| Compound | Symmetry | System | Functional | Remark | Result |
|---|---|---|---|---|---|
| the reaction (CH3)2NNH2* → CH3N(CH2)NH2* + H* on Mo(110) precovered with 1.7 C6H6 per nm² | - | 1.75 nm² cell | rev-vdW-DF2 | - | carbon-hydrogen distance in the activated complex (bond being broken) 1.41 angstrom; ν_imag of the transition state (magnitude, slab frozen) 1064 cm⁻¹; net Bader charge of the adsorbate at the transition state -0.34 e; ZPE correction to E_a,fwd -0.16 eV |
| CH3OH(ads) on the mixed Si–Ti termination of C54-TiSi2(131) (unit cell edges a < b < c) | - | - | r2SCAN+rVV10//rev-vdW-DF2 | the same calculation in rev-vdW-DF2 missed its lab check on binding energies | harmonic Gibbs free energy of adsorption at 10 Pa and 200 °C -0.25 eV; harmonic Gibbs free energy of adsorption at 10 Pa and 300 °C -0.02 eV; harmonic Gibbs free energy of adsorption at 10 Pa and 400 °C 0.21 eV |
| zinc-blende GaAs | F-43m, cubic | Os on the Ga site, charge +1, atom: Ga with 4 As at 2.44 to 2.50 Å, 4.0 Å from the defect | DFT (r2SCAN) | - | net Bader charge on Ga in the ground state 0.65 e; Bader charge difference Δq of Ga (defective minus pristine crystal) -0.02 e |
| (101)-oriented alpha-cristobalite SiO2 with a silanol number of 4.9 OH/nm2 (all single silanols) | - | reaction O-Sn(NMe2)3* + H2S → O-Sn(NMe2)2(SH)* + HNMe2 (co-reactant's ligand exchange; following O-H* + Sn(NMe2)4 → O-Sn(NMe2)3* + HNMe2; the grafted Sn is bonded to one O of the surface), computational cell spanning 1.63 nm^2 | HSE06-D3(BJ)//r2SCAN+rVV10 | r2SCAN+rVV10 missed its lab check on barriers | activation energy barrier relative to an intermediate state 0.16 eV; ΔE_TS (vs. separated reactants) -0.43 eV; reverse barrier height measured from the adsorbed product state 0.31 eV; overall activation energy (maximum energy increase from any state to any later state, including desorption) 0.16 eV |
| BN | F-43m, cubic | N vacancy, spin state with total moment 1 μB for defect charge 0 and 0 μB for defect charge -1 | DFT (r2SCAN) | a lower electronic state was found; such barriers missed their lab check, and real ones can be far lower | classical electron capture barrier at charge 0 from the configuration coordinate diagram 0.07 eV; electron capture barrier from Marcus theory (initial charge state 0) 0.08 eV; hole capture barrier from Marcus theory (initial charge state -1) 1.15 eV |
| Ge(111) surface with each topmost Ge atom bonded to one H atom | - | etch step (*Ge)GeHCl2 + HF(g) + H2O(g) → *GeH + GeHCl2F(g) + H2O(g) (HF breaking the last Ge-Ge back bond, with H2O as the proton's relay), lateral cell size: 1.25 nm² | transition-state theory on rev-vdW-DF2//r2SCAN+rVV10 | r2SCAN+rVV10 missed its lab check on barriers; a lower path may exist | common logarithm of the rate coefficient in s⁻¹ for crossing the barrier from the adsorbed state at 25 °C -20.3; common logarithm of the rate coefficient in s⁻¹ for crossing the barrier from the adsorbed state at 250 °C -6.8; common logarithm of the rate coefficient in s⁻¹ for crossing the barrier from the adsorbed state at 600 °C 0.3 |
| the intermediate in the aqueous cleavage of the Si-Si bond of SiH(SiH3)F-SiH3 (a cluster model of silicon) by OH⁻ with N(CH3)4⁺ | - | 3 further explicit waters, etchant at 1 mol/L, its parts already together, associative path; at this point: adduct | ωB97M-V/SMD//B3LYP-D4 | - | Si-Si Wiberg bond order (bond to the leaving group) 0.96; IAO charge on the central Si atom 0.72 e; charge of the departing Si atom in the intrinsic atomic orbital basis 0.35 e; WBI(Si–O, new bond) 0.65 |
| Ta5N6 | P63/mcm, hexagonal | O interstitial defect, H2O/H2 atmosphere at 1 bar per gas, in the absence of compound formation | RPBE on rescaled r2SCAN geometries | not checked against measurements; the real crystal is probably full of vacancies, unlike this ideal one | common logarithm of the equilibrium O-to-host atom ratio in solid solution at 100 °C -48.0; common logarithm of the equilibrium O-to-host atom ratio in solid solution at 400 °C -27.8; common logarithm of the equilibrium O-to-host atom ratio in solid solution at 800 °C -18.2 |
| C | Fd-3m | Pd on C's site, net spin 0 μB at charge +2 and 1 μB at charge +1 | DD-r2SCAN | such values missed their lab check | vertical optical emission energy, conduction band to defect, charge +2 before capture 4.24 eV; vertical photoionization energy for electron emission from charge state +1 4.80 eV; photon energy of vertical emission on hole capture at charge +1, if radiative 0.78 eV; vertical hole photoionization energy of the defect in charge state +2 1.34 eV |
| interfacial diffusion of C at the Ir(111)/TaN(0001) coincidence interface with Ta-terminated WC-type TaN | - | surface cell ratio 16:13, misorientation 13.9°, ε1 = 2.7% and ε2 = 2.7% in TaN | RPBE | the same calculation in r2SCAN missed its lab check; an idealized interface | excess energy of C on a substitutional site over the most favorable C configuration there 1.77 eV; excess energy of C on an interstitial site over the most favorable C configuration there 0.00 eV |
| (0001) face of beta-Si3N4 carrying 6.0 NH2 sites and 6.0 NH sites per nm² | - | band of the N-C stretch of CH3 bonded to N (mixed with the N-C stretch of CH2 bonded to C and N; C-C stretch of CH3 bonded to C; one mode per cell) at the reacting site after the step N-Hf(NH2)(NEtMe)2* + NH3 → N-Hf(NH2)2(NEtMe)* + HNEtMe (earlier: Hf(NEtMe)4 binds at N-H and loses NEtMe as HNEtMe, then NH3 replaces the grafted group's NEtMe with NH2, releasing HNEtMe), slab model with a cell area of 1.5 nm² | DFT (PBEsol) | the product may have lower forms | average interatomic distance in the bonds that stretch 1.447 angstrom |
| Ni2Al3 | P-3m1, trigonal | vacancy-mediated migration of Y, occupying the Ni lattice site, associated with a missing Ni atom | optB86b-vdW on r2SCAN geometries | not checked against measurements; activation energies built on it missed their lab check | in-plane migration barrier, (001) plane 3.08 eV; E_m (3D), upper bound 3.20 eV; highest transition-state energy among the impurity hops, referenced to the ground-state impurity–vacancy complex 3.08 eV |
| lone O atom on free-standing graphene missing two adjacent carbon atoms | - | where the atom lands | r2SCAN+rVV10 | bonds of the sheet break open | distance from the midplane of the sheet 0.00 angstrom; net atomic charge of O from Bader analysis -1.18 e; site-projected magnetic moment of O inside its PAW sphere 0.00 Bohr magnetons; nearest-neighbour O(guest)–C(sheet) separation 1.35 angstrom; max. atomic displacement (sheet) 0.29 angstrom; total magnetic moment μ_tot (spin contribution) 0.00 Bohr magnetons |
| perovskite CaTiO3 containing 1 Ca vacancy and 2 interstitial H per 8 formula units | - | stress-free P1 cell, most stable ordering found, pseudocubic frame with a ≤ b ≤ c | DFT (PBEsol) | not checked against measurements; the perovskite cell's tilts and polarity may come from its cation order | avg. ∠M–X–M (X = anion linking MX₆ octahedra) 152.3 deg; largest cell-angle deviation Δθ_max from 90° 1.0 deg |
| fluorinated monoclinic HfO2(-111), with 18.3 F per nm² | - | ligand transfer F* + SiCl(CH3)3 → Cl* + SiF(CH3)3, which hands Cl to a top Hf atom (originally bonded to 5 F and 3 O), 1.31 nm² cell | rev-vdW-DF2//r2SCAN+rVV10 | not checked against measurements; a surface atom is also pulled from its site; the starting site has a lower form; the surface is metastable, as it has a lower form | final-state energy before desorption, relative to the separated reactants 0.12 eV |
| gaseous triazole | - | name: 1,2,4-triazole | binary-encounter-Bethe (BEB) theory on G0W0 levels//ωB97X-D3(BJ) | not checked against measurements | electron-impact ionization rate constant (Maxwellian EEDF, T_e = 2 eV) 2e-16 m³/s; electron-impact ionization rate constant (Maxwellian EEDF, T_e = 3 eV) 1.7e-15 m³/s; electron-impact ionization rate constant (Maxwellian EEDF, T_e = 5 eV) 1.2e-14 m³/s; electron-impact ionization rate constant (Maxwellian EEDF, T_e = 10 eV) 6.3e-14 m³/s |